Computed values

crystal, symmetry, case, functional, "average κ_lat (r2SCAN+U, 300 K) [W/(m K)]", smallest principal value of the lattice thermal conductivity tensor at room temperature from the Boltzmann transport equation with r²SCAN+U [W/(m K)], ratio of maximum to minimum directional lattice thermal conductivity at room temperature from the Boltzmann transport equation with r2SCAN+U, r2SCAN+U average phonon linewidth-to-frequency ratio at room temperature [%], "relative contribution of phonon coherences to the lattice thermal conductivity at room temperature (BTE, r2SCAN+U) [%]"
LaCo3O6, C2/m, temperature: 300, Boltzmann equation in r²SCAN+U, 31.6, 12.21, 3.75, 0.5, 1